Simulation summary

UO2Cl (space group Pmma) / r2SCAN+rVV10 / mass density 6.13 g/cc / energy above the convex hull of competing phases 11 meV per atom / crystal binding energy relative to isolated atoms 6.34 eV per atom
GeH3Br (space group Cmc21) / rev-vdW-DF2 / mass density 2.96 g/cc